First-principles data

We ran r2SCAN+rVV10 on rescaled PBEsol geometries on the step edge parallel to [010] between (100) terraces of copper (Fm-3m, No. 225) (unreconstructed, monatomic step, from vicinal (701), terrace width 12.5 Å) (remark: this method missed its lab check) and found that its ledge formation energy per edge repeat unit is 324 meV and its formation energy per unit length of step edge is 90.8 meV/Å.
When the gas-phase reaction AlH2(Me-amd) → AlH + HMe-amd (HMe-amd: N,N'-dimethylacetamidine, Me-amd: N,N'-dimethylacetamidinate) is calculated with PBE0-D3(BJ) (remark: the same calculation in ωB97M-V missed its lab check on main-group barriers; the saddle lies below the separated products; a bond opens before this saddle, over an unknown barrier), the ΔH‡_298 (single step) is 250.7 kJ mol⁻¹ and the activation entropy at 298 K and 1 bar (one step) is -5 J/(mol K).